calcium magnesium molybdenum oxide (Ca<sub>2</sub>MgMoO<sub>6</sub>) (space group Fm-3m, cubic)
functional: r²SCAN
polycrystalline longitudinal elastic wave velocity v<sub>l</sub>: 8.013 km/s
polycrystalline transverse sound velocity: 4.576 km/s
elastic Debye temperature θ<sub>D</sub>: 666.2 K

Ge2 Si4 Ta1 Ti2 (space group C2, monoclinic)
functional: GGA-PBEsol
polycrystalline longitudinal elastic wave velocity v<sub>l</sub>: 7.010 km/s
polycrystalline transverse sound velocity: 4.392 km/s
elastic Debye temperature θ<sub>D</sub>: 590.7 K

Ag3 Na1 S1 Se3 Zr1 (space group R3m, rhombohedral)
functional: GGA-PBEsol
polycrystalline longitudinal elastic wave velocity v<sub>l</sub>: 3.203 km/s
polycrystalline transverse sound velocity: 1.519 km/s
elastic Debye temperature θ<sub>D</sub>: 171.6 K

V-Al compound VAl<sub>12</sub> (space group Im-3, cubic)
functional: PET-OMat-S (machine-learned potential)
polycrystalline longitudinal elastic wave velocity v<sub>l</sub>: 6.897 km/s
polycrystalline transverse sound velocity: 3.855 km/s
elastic Debye temperature θ<sub>D</sub>: 499.6 K

Ge1 Pd2 Si3 Ti4 (space group Amm2, orthorhombic)
functional: GGA-PBEsol
polycrystalline longitudinal elastic wave velocity v<sub>l</sub>: 6.837 km/s
polycrystalline transverse sound velocity: 3.937 km/s
elastic Debye temperature θ<sub>D</sub>: 531.3 K

V-Mo-Ru compound VMo<sub>3</sub>Ru<sub>12</sub> (space group Imm2, orthorhombic)
functional: GGA-PBEsol
polycrystalline longitudinal elastic wave velocity v<sub>l</sub>: 6.832 km/s
polycrystalline transverse sound velocity: 3.810 km/s
elastic Debye temperature θ<sub>D</sub>: 528.4 K

alabandite (MnS)
functional: PET-OMat-S (machine-learned potential)
polycrystalline longitudinal elastic wave velocity v<sub>l</sub>: 5.274 km/s
polycrystalline transverse sound velocity: 3.318 km/s
elastic Debye temperature θ<sub>D</sub>: 437.3 K
measured: Debye temperature 419 K (NaCl type, from elastic constants)

Ni1 Sb1 Te1 (space group P2<sub>1</sub>3, cubic)
functional: MACE-MPA-0 (machine-learned potential)
polycrystalline longitudinal elastic wave velocity v<sub>l</sub>: 4.047 km/s
polycrystalline transverse sound velocity: 2.294 km/s
elastic Debye temperature θ<sub>D</sub>: 273.8 K